{"compound": "amorphous SiOₓ with x = 1.5 (modelled as Si44O66)", "system": "reaction Si-Si + NH3 → Si-NH2 + H-Si of one molecule with one Si-Si bond, at one 2.29 Å bond picked as typical, with the attacked Si bonded to 2 O and 2 Si, and the leaving Si to 1 O and 3 Si at angles of 101°, 104° and 110° to the bond", "method": "r²SCAN on r²SCAN+rVV10 geometries", "remark": "barely checked against measurements; the glass is a bond-switching model; other bonds change too; probably about 0.2 eV too low, to judge by coupled cluster on molecules", "ETS (vs. free gas + empty glass) [eV]": 2.90, "energy barrier relative to the most stable pre-reaction complex at the bond [eV]": 3.31}
{"compound": "3-atom Cu cluster on bare NiSi(010), in the setting Pnma, whose b is the shortest axis", "system": "lowest form found, including any reaction with the surface", "method": "RPBE", "remark": "the same calculation in r2SCAN+rVV10 missed its lab check; it reacts with the surface, and a lower structure may well be missing; the thin slab distorts; the surface is metastable, as it has a lower form", "island binding energy per atom with respect to well-separated adatoms (> 0 if bound) [eV]": 0.04, "energy per atom above the bulk-metal reference [eV]": -0.20, "mean adsorption energy per atom relative to free atoms (positive = exothermic) [eV]": 3.24}
{"compound": "In2O3 in the amorphous phase", "system": "O atom (bonded to 3 In at 2.10 to 2.26 Å), defect-free, quenched sample 2", "method": "LAK on r²SCAN geometries", "remark": "such values missed their lab check; a learned potential made the glass", "¹⁷O C_Q [MHz]": 5.09}
{"compound": "amorphous InGaZnO4 of low density (5.24 g/cm³)", "system": "O atom (bonded to 2 In and 1 Ga; 3.32 Å from the defect) at an O vacancy holding two H (charge +2; as one H on metal and a hydroxyl; the missing O was bonded to 2 In and 2 Zn; nearest metals Zn at 1.9 Å, Zn at 2.0 Å, In at 2.3 Å, In at 2.7 Å and Ga at 3.5 Å)", "method": "r2SCAN", "remark": "not checked against measurements; a learned potential made the glass; without the cell's charged background, about 0.2 eV higher per unit of positive charge; with the core hole its sign may differ", "O 1s BE shift (initial state only) vs. mean O BE of the defect-free film [eV]": -0.15, "initial-state O 1s core-level shift (CLS) from the same atom's binding energy in the pristine structure [eV]": -0.18}
{"compound": "Ni_1 on Rh(111)", "system": "unreacted with the surface", "method": "r²SCAN+rVV10", "remark": "this method missed its lab check; the slab's magnetism may be an artefact", "adatom adsorption energy vs. free atom, sign chosen so that positive means bound [eV]": 3.78}
{"compound": "vacuum-separated Hf0.5Zr0.5O2 (101) slab containing 6 cation planes and constructed from the non-centrosymmetric orthorhombic structure (space group Pca2_1)", "system": "polar axis c, Hf and Zr in alternate planes, with 1 × (OH⁻ added on the positive face and H⁺ added on the negative face) per 37 Å² cell", "method": "PBEsol on r²SCAN+rVV10 geometries", "remark": "not checked against measurements; sensitive to the arrangement of H", "vacuum level difference between the polar faces (positive minus negative) [eV]": 0.01}
{"compound": "vacuum-separated HfO2 (111) slab containing 5 cation planes and constructed from the non-centrosymmetric orthorhombic structure (space group Pca2_1)", "system": "polar axis c, with 2 × (O replaced by 2 F) on each face per 45 Å² cell", "method": "LDA on r²SCAN+rVV10 geometries", "remark": "not checked against measurements; it may have no barrier to the lower form; only metastable", "vacuum level difference between the polar faces (positive minus negative) [eV]": -1.49}
{"compound": "hexagonal Al5W", "space_group": "#182", "system": "randomly distributed W vacancies, 6.2 per 100 lattice sites, or 38% of the W sites", "method": "r²SCAN on PBEsol geometries", "rough proportion of the projected density of states (PDOS) at the Fermi energy due to aluminum [%]": 48, "rough proportion of the projected density of states (PDOS) at the Fermi energy due to tungsten [%]": 52}
{"compound": "amorphous SiO2 with 4.1 OH per nm²", "system": "(cyclopentadienyl)tris(dimethylamido)hafnium adsorbed on a full inhibitor layer of methanesulfonic acid (bound by MeSO3H + OH* → CH3SO3* + H2O; 3.4 per nm²), 1.45 nm² cell", "method": "transition-state theory on optB88-vdW//r²SCAN+rVV10", "remark": "not checked against measurements; one patch of a glass that a learned potential made; the slab has a lower form; with estimated vibrations", "decadic logarithm of the molecular desorption rate constant in s⁻¹ at 150 °C": 8.6, "decadic logarithm of the molecular desorption rate constant in s⁻¹ at 250 °C": 10.7, "decadic logarithm of the molecular desorption rate constant in s⁻¹ at 350 °C": 12.0}
{"compound": "the gas-phase dissociative ionization e⁻ + GaHCl → GaH + Cl⁺ + 2 e⁻", "method": "r²SCAN-D4//ωB97X-D3(BJ)", "remark": "not checked against measurements", "thermochemical onset at 0 K [eV]": 16.21}
{"compound": "gas-phase ion-pair dissociation e⁻ + InF3(C2H4) → InF2(C2H4)⁺ + F⁻ + e⁻", "method": "PBE0-D3(BJ)//ωB97X-D3(BJ)", "remark": "not checked against measurements", "thermochemical onset at 0 K [eV]": 9.01}
{"compound": "MnP-type IrSi", "system": "r2SCAN structure, axes b < a < c", "method": "LAK + Boltzmann transport with a constant mean free path", "remark": "not checked against measurements; the lattice has imaginary phonons at 295 K in one or more functionals", "three-axis average of the transverse orbital MR at a field-mean free path product of 100 T nm [%]": 0.79, "three-axis average of the transverse orbital MR at a field-mean free path product of 1000 T nm [%]": 26, "longitudinal orbital magnetoresistance Δρ/ρ at Bℓ = 100 T nm, averaged over three axes [%]": 0.23, "longitudinal orbital magnetoresistance Δρ/ρ at Bℓ = 1000 T nm, averaged over three axes [%]": 8.7}